Relaxed structures from a DFT study of the aqueous cleavage of the Ge-Ge bond of Ge(GeH3)(OH)2-GeH3 (a cluster model of germanium) by water; 4 further explicit waters

They can include metastable forms and fragments. Learned potentials proposed many of the starting structures.

The reactants' complex (3 Ge, 18 H and 7 O atoms, singlet), relaxed in B3LYP-D4 in a continuum of water:
28
pbc="F F F"
O -1.057 -0.795 -0.672
Ge 0.12 0.458 -1.312
O 1.092 0.987 0.151
Ge 1.572 -0.789 -2.83
Ge -1.105 2.461 -1.982
O -0.326 -1.202 3.413
O -2.82 0.592 0.934
O 0.236 -2.495 0.967
O 2.64 -1.189 0.845
O -0.547 1.362 2.25
H -1.761 -0.358 -0.129
H 1.72 0.271 0.422
H 1.915 -2.154 -2.207
H 2.865 0.014 -3.062
H 0.853 -1.001 -4.175
H -0.158 3.413 -2.736
H -1.656 3.167 -0.73
H -2.269 2.058 -2.905
H -0.142 -1.726 2.604
H -0.401 -0.281 3.085
H -3.169 1.33 0.412
H -2.08 0.983 1.461
H 0.062 -3.421 0.744
H -0.292 -1.946 0.325
H 3.133 -1.469 0.058
H 1.85 -1.782 0.872
H -0.383 2.206 2.695
H 0.11 1.304 1.503

The products' complex (3 Ge, 18 H and 7 O atoms, singlet), relaxed in B3LYP-D4 in a continuum of water:
28
pbc="F F F"
O 2.023 -1.525 -0.678
Ge 1.626 0.094 0.049
O 0.63 -0.172 1.509
Ge 3.528 1.532 0.542
Ge -1.349 2.945 1.256
O -3.202 -0.4 -0.319
O 0.56 0.646 -1.311
O -1.428 -1.924 1.213
O -1.409 -1.025 -2.304
O -0.164 -3.152 -0.948
H -0.701 -0.404 -2.015
H -1.832 1.959 2.332
H 2.981 2.875 1.043
H 4.375 0.841 1.62
H 4.324 1.706 -0.759
H -2.033 4.309 1.461
H 0.176 3.113 1.348
H -1.717 2.403 -0.138
H -2.618 -0.58 -1.1
H -1.055 -2.492 0.503
H 0.144 1.503 -1.122
H -1.087 -1.89 -1.971
H 0.696 -2.671 -0.869
H -2.12 -1.391 0.756
H -0.128 -0.806 1.381
H -3.041 0.531 -0.102
H 2.767 -1.953 -0.225
H 0.055 -4.073 -1.155

An intermediate (3 Ge, 18 H and 7 O atoms, singlet), relaxed in B3LYP-D4 in a continuum of water:
28
pbc="F F F"
O -1.329 -0.64 0.761
Ge -0.489 1.016 0.477
O 0.542 0.686 2.161
Ge -1.721 2.951 1.334
Ge 1.587 1.091 -0.816
O 1.894 -1.576 2.044
O -1.599 1.005 -1.219
O -1.104 -0.883 -2.925
O -0.701 -2.405 -0.926
O 1.8 -2.675 -0.401
H -1.035 -0.971 1.626
H -0.015 0.749 2.953
H -3.187 2.552 1.615
H -1.116 3.515 2.638
H -1.737 4.078 0.279
H 2.857 1.001 0.056
H 1.634 2.428 -1.592
H 1.634 -0.043 -1.86
H 1.39 -0.705 2.114
H 2.794 -1.376 2.339
H -1.51 1.867 -1.652
H -1.323 -0.096 -2.312
H -0.836 -1.891 -1.812
H -1.925 -1.088 -3.398
H -0.991 -1.709 -0.201
H 0.306 -2.539 -0.775
H 2.299 -2.103 -1.005
H 1.88 -2.24 0.495

An intermediate (3 Ge, 18 H and 7 O atoms, singlet), relaxed in B3LYP-D4 in a continuum of water:
28
pbc="F F F"
O 0.72 -1.209 -0.982
Ge 1.707 -0.02 -0.022
O 0.56 1.292 0.496
Ge 3.722 0.781 -1.138
Ge -1.016 0.954 -2.825
O -1.266 -2.289 0.265
O 1.913 -0.985 1.486
O -0.483 -1.712 2.623
O -1.598 0.761 2.061
O -3.033 -0.443 0.064
H 0.281 -0.738 -1.746
H 0.207 1.775 -0.278
H 4.544 -0.449 -1.542
H 4.479 1.669 -0.143
H 3.249 1.577 -2.362
H -0.61 2.217 -1.909
H -2.529 0.928 -2.274
H -1.374 1.844 -4.102
H -0.472 -1.919 -0.264
H -0.984 -2.156 1.255
H -1.836 1.526 2.607
H 2.662 -0.69 2.029
H 0.441 -1.479 2.363
H -0.934 -0.837 2.663
H -2.649 0.12 0.781
H -0.799 1.03 1.537
H -2.88 0.057 -0.763
H -2.022 -1.602 0.12
